crystal, symmetry, case, theory, remark, stiffness of the softest long-wavelength acoustic wave (at 29.8% shear strain) [GPa]
trisilicon tetranitride, "P31c, #159", "α-Si₃N₄-type structure, sheared in the [1̄21̄0] direction on (0001) planes, other five stress components relaxed", DFT-r2SCAN, "the indices depend on the axes' setting, which may be turned 180° about c from the usual one", 3.0